First-principles data

| formula | system | functional | remark | result |
|---|---|---|---|---|
| In-Ga-Zn oxide (amorphous, 1:2:1 metal atomic ratio) | In atom (neighbours O at 2.07, 2.09, 2.11, 2.15 and 2.34 Å; nearest metal Ga at 3.10 Å; 6.45 Å from the defect) at an O vacancy holding one H (charge 0; as H on metal; the missing O was bonded to 1 In and 2 Ga; nearest metals Ga at 1.9 Å, Ga at 1.9 Å, Zn at 3.0 Å, Ga at 3.1 Å and Ga at 3.2 Å) | HSE06 on r2SCAN geometries | a learned potential made the glass; this form is never the stable one in HSE06 | local s spin magnetization inside the PAW sphere 0.008 electrons; p-electron spin moment of the atom within its PAW sphere 0.008 electrons; d-orbital spin population in the atom's PAW sphere 0.007 electrons |
| non-crystalline In-Ga oxide of metal composition In:Ga = 1:5 | O atom (neighbours Ga at 1.81 Å (which has 3 O), Ga at 1.89 Å (4 O), In at 2.12 Å (6 O); 3.2 Å from the defect) at an O vacancy (charge +1; the missing O was bonded to 3 Ga; nearest metals Ga at 1.8 Å, Ga at 2.2 Å, Ga at 2.4 Å, Ga at 3.4 Å and Ga at 3.5 Å) | LAK on r2SCAN geometries | a learned potential made the glass; this form is never the stable one in HSE06 | local s spin magnetization inside the PAW sphere 0.006 electrons; p-electron spin moment of the atom within its PAW sphere 0.078 electrons |
| amorphous Ga-Zn oxide (Ga:Zn = 5:1) | Ga atom (neighbours O at 1.83, 1.84, 1.85 and 1.91 Å; H at 1.94 Å; nearest metal Zn at 2.90 Å; 1.94 Å from the defect) at interstitial H (charge 0; as H on metal; nearest metals Zn at 1.9 Å, Ga at 1.9 Å, Ga at 2.2 Å, Ga at 2.9 Å and Zn at 2.9 Å) | DFT (r2SCAN) | a learned potential made the glass; this form is never the stable one in HSE06 | local s spin magnetization inside the PAW sphere -0.004 electrons; p-electron spin moment of the atom within its PAW sphere 0.001 electrons; d-orbital spin population in the atom's PAW sphere 0.014 electrons |
| non-crystalline InGaZnO₄ | In atom (neighbours O at 2.10, 2.13, 2.17, 2.20 and 2.28 Å; nearest metal Zn at 3.08 Å; 5.01 Å from the defect) at an O vacancy (charge +1; the missing O was bonded to 2 In and 1 Ga; nearest metals In at 1.7 Å, Ga at 1.9 Å, In at 2.3 Å, Ga at 3.7 Å and Ga at 3.7 Å) | HSE06 on r2SCAN geometries | a learned potential made the glass; this form is never the stable one in HSE06 | local s spin magnetization inside the PAW sphere 0.002 electrons; p-electron spin moment of the atom within its PAW sphere 0.001 electrons; d-orbital spin population in the atom's PAW sphere 0.001 electrons |
| In-Ga-Zn oxide (amorphous, 1:3:2 metal atomic ratio) | Zn atom (neighbours O at 1.95, 1.97, 1.99 and 2.16 Å; H at 1.75 Å; nearest metal Ga at 2.85 Å; 1.75 Å from the defect) at interstitial H (charge 0; as H on metal; nearest metals Zn at 1.7 Å, Ga at 2.8 Å, Ga at 2.8 Å, Zn at 3.0 Å and Zn at 3.1 Å) | DFT (r2SCAN) | a learned potential made the glass; the structure isn't a minimum in HSE06; this form is never the stable one in HSE06 | local s spin magnetization inside the PAW sphere -0.009 electrons; p-electron spin moment of the atom within its PAW sphere 0.017 electrons; d-orbital spin population in the atom's PAW sphere 0.077 electrons |
| In-Ga-Zn oxide (amorphous, 4:1:1 metal atomic ratio) | Zn atom (neighbours O at 1.94, 1.94, 2.02 and 2.13 Å; H at 1.73 Å; nearest metal Zn at 2.66 Å; 1.73 Å from the defect) at interstitial H (charge 0; as H on metal; nearest metals Zn at 1.7 Å, In at 2.7 Å, In at 2.7 Å, In at 2.8 Å and In at 3.0 Å) | DFT (r2SCAN) | a learned potential made the glass; this form is never the stable one in HSE06 | local s spin magnetization inside the PAW sphere -0.017 electrons; p-electron spin moment of the atom within its PAW sphere -0.001 electrons; d-orbital spin population in the atom's PAW sphere 0.078 electrons |
| non-crystalline In-Zn oxide of metal composition In:Zn = 1:2 | H atom (neighbours Zn at 1.71 Å (which has 4 O), Zn at 1.85 Å (3 O), In at 1.96 Å (4 O); nearest O at 2.42 and 2.52 Å) at an O vacancy holding two H (charge +1; as two H on metals; the missing O was bonded to 1 In and 3 Zn; nearest metals Zn at 1.7 Å, In at 1.9 Å, Zn at 2.2 Å, Zn at 2.7 Å and In at 3.2 Å) | DFT (r2SCAN) | a learned potential made the glass; this form is never the stable one in HSE06 | local s spin magnetization inside the PAW sphere 0.097 electrons |
| non-crystalline Ga-Zn oxide of metal composition Ga:Zn = 1:2 | O atom (neighbours Ga at 1.90 Å (which has 3 O), Zn at 1.97 Å (4 O), Zn at 2.02 Å (4 O), Zn at 2.05 Å (4 O); 2.77 Å from the defect) at an O vacancy (charge +1; the missing O was bonded to 1 Ga and 3 Zn; nearest metals Ga at 1.7 Å, Zn at 1.8 Å, Zn at 2.6 Å, Zn at 2.6 Å and Zn at 3.5 Å) | DFT (r2SCAN) | a learned potential made the glass; this form is never the stable one in HSE06 | local s spin magnetization inside the PAW sphere 0.007 electrons; p-electron spin moment of the atom within its PAW sphere 0.060 electrons |
| non-crystalline Ga-Zn oxide of metal composition Ga:Zn = 1:5 | Zn atom (neighbours O at 1.94, 1.95, 1.98 and 2.02 Å; nearest metal Zn at 2.90 Å; 4.73 Å from the defect) at an O vacancy holding one H (charge 0; as H on metal; the missing O was bonded to 1 Ga and 3 Zn; nearest metals Ga at 1.6 Å, Zn at 2.0 Å, Zn at 2.1 Å, Zn at 2.8 Å and Ga at 3.2 Å) | LAK on r2SCAN geometries | a learned potential made the glass; this form is never the stable one in HSE06 | local s spin magnetization inside the PAW sphere 0.002 electrons; p-electron spin moment of the atom within its PAW sphere 0.002 electrons; d-orbital spin population in the atom's PAW sphere 0.001 electrons |
| In-Ga-Zn oxide (amorphous, 2:1:3 metal atomic ratio) | In atom (neighbours O at 2.11, 2.12, 2.13, 2.13, 2.33 and 2.35 Å; nearest metal Ga at 3.06 Å; 3.94 Å from the defect) at interstitial H (charge 0; as H on metal; nearest metals Zn at 1.6 Å, Zn at 1.7 Å, Zn at 1.9 Å, Zn at 3.2 Å and Zn at 3.2 Å) | DFT (r2SCAN) | a learned potential made the glass; the structure isn't a minimum in HSE06; this form is never the stable one in HSE06 | local s spin magnetization inside the PAW sphere -0.003 electrons; p-electron spin moment of the atom within its PAW sphere 0.000 electrons; d-orbital spin population in the atom's PAW sphere 0.004 electrons |
| non-crystalline Ga-Zn oxide of metal composition Ga:Zn = 2:1 | Ga atom (neighbours O at 1.83, 1.88 and 1.90 Å; H at 1.84 Å; nearest metal Ga at 2.75 Å; 1.64 Å from the defect) at an O vacancy holding one H (charge 0; as H on metal; the missing O was bonded to 3 Ga; nearest metals Ga at 1.6 Å, Ga at 1.9 Å, Ga at 2.1 Å, Ga at 3.6 Å and Ga at 3.6 Å) | LAK on r2SCAN geometries | a learned potential made the glass; this form is never the stable one in HSE06 | local s spin magnetization inside the PAW sphere 0.049 electrons; p-electron spin moment of the atom within its PAW sphere 0.051 electrons; d-orbital spin population in the atom's PAW sphere 0.012 electrons |
| In-Ga-Zn oxide (amorphous, 1:4:1 metal atomic ratio) | Ga atom (neighbours O at 1.85, 1.91, 1.92 and 2.03 Å; H at 1.87 Å; nearest metal Ga at 2.86 Å; 1.87 Å from the defect) at an O vacancy holding two H (charge +1; as H2; the missing O was bonded to 1 In and 2 Ga; nearest metals Ga at 2.1 Å, In at 2.5 Å, Ga at 2.6 Å, Ga at 2.9 Å and Ga at 3.4 Å) | LAK on r2SCAN geometries | a learned potential made the glass; this form is never the stable one in HSE06 | local s spin magnetization inside the PAW sphere 0.030 electrons; p-electron spin moment of the atom within its PAW sphere 0.055 electrons; d-orbital spin population in the atom's PAW sphere 0.017 electrons |
| In-Ga-Zn oxide (amorphous, 10:1:1 metal atomic ratio) | O atom (neighbours Ga at 1.84 Å (which has 3 O), In at 2.09 Å (5 O), In at 2.27 Å (6 O); 2.98 Å from the defect) at an O vacancy (charge +1; the missing O was bonded to 2 Ga and 1 Zn; nearest metals Ga at 1.8 Å, Ga at 1.9 Å, Zn at 2.1 Å, Ga at 3.2 Å and In at 3.5 Å) | LAK on r2SCAN geometries | a learned potential made the glass; it may ionize in a larger cell; this form is never the stable one in HSE06 | local s spin magnetization inside the PAW sphere 0.005 electrons; p-electron spin moment of the atom within its PAW sphere 0.064 electrons |
| In-Ga-Zn oxide (amorphous, 3:1:1 metal atomic ratio) | O atom (neighbours In at 2.07 Å (which has 4 O), In at 2.13 Å (4 O), In at 2.40 Å (6 O); 2.1 Å from the defect) at an O vacancy (charge +1; the missing O was bonded to 4 In; nearest metals In at 1.9 Å, In at 2.1 Å, In at 2.3 Å, In at 2.8 Å and Zn at 3.8 Å) | LAK on r2SCAN geometries | a learned potential made the glass; the structure isn't a minimum in HSE06; this form is never the stable one in HSE06 | local s spin magnetization inside the PAW sphere 0.006 electrons; p-electron spin moment of the atom within its PAW sphere 0.076 electrons |
| In-Ga-Zn oxide (amorphous, 1:1:4 metal atomic ratio) | O atom (neighbours Ga at 1.83 Å (which has 4 O), Ga at 1.85 Å (3 O), Zn at 1.97 Å (4 O); 2.92 Å from the defect) at an O vacancy (charge +1; the missing O was bonded to 1 In, 1 Ga and 2 Zn; nearest metals Ga at 1.8 Å, Zn at 2.0 Å, In at 2.5 Å, Zn at 2.6 Å and Ga at 3.2 Å) | HSE06 on r2SCAN geometries | a learned potential made the glass; this form is never the stable one in HSE06 | local s spin magnetization inside the PAW sphere 0.003 electrons; p-electron spin moment of the atom within its PAW sphere 0.056 electrons |
| In-Ga-Zn oxide (amorphous, 2:3:1 metal atomic ratio) | In atom (neighbours O at 2.09, 2.11, 2.12, 2.22 and 2.29 Å; nearest metal Ga at 3.13 Å; 5.04 Å from the defect) at an O vacancy holding one H (charge 0; as H on metal; the missing O was bonded to 1 In and 2 Ga; nearest metals Ga at 1.9 Å, In at 1.9 Å, Ga at 2.1 Å, Ga at 3.1 Å and Ga at 3.6 Å) | DFT (r2SCAN) | a learned potential made the glass; this form is never the stable one in HSE06 | local s spin magnetization inside the PAW sphere 0.002 electrons; p-electron spin moment of the atom within its PAW sphere 0.001 electrons; d-orbital spin population in the atom's PAW sphere 0.001 electrons |